Calculated properties

## wurtzite indium(III) antimonide, (11-20) in-plane biaxial strain of +3%, no out-of-plane cell relaxation
PET-OMat-S (machine-learned potential) results
lowest ω_opt(Γ) (< 0 if imaginary): 33.42 1/cm

## stannite Cu2HgGeS4 (I-42m, tetragonal), (001) biaxial strain, ε = +2.25%
GGA-PBEsol results
lowest ω_opt(Γ) (< 0 if imaginary): 43.46 1/cm

## MoPdGe (P4/nmm)
PET-MAD-S 1.6 (machine-learned potential) results
lowest ω_opt(Γ) (< 0 if imaginary): 79.49 1/cm

## tetragonal SrCaSn2O6 (P4/mmm, tetragonal)
SevenNet-l3i5 (machine-learned potential) results
lowest ω_opt(Γ) (< 0 if imaginary): -127.9 1/cm